DFT results

a mean-field microkinetic model on RPBE//rev-vdW-DF2 (worse than guessing on published processes) gives thermal (plasma-free) ALD of Ir on Ir(111), Ir(acac)(CO)$_{2}$ + O$_{3}$ chemistry (doses: 10 Pa for 2 s then 100 Pa for 10 s, with 5 s purges, acac: acetylacetonate) (remark: this model missed its lab check; the model has no sink for the precursor's carbon, so any that stays limits growth; saturation is unsure, as dense layers rebuild the surface; etching, with solid C favoured; that may be false, as this functional puts deposition too far uphill; etching may be this functional's error) a net Ir growth per cycle (200 °C) of -5.8e+06 atoms/nm².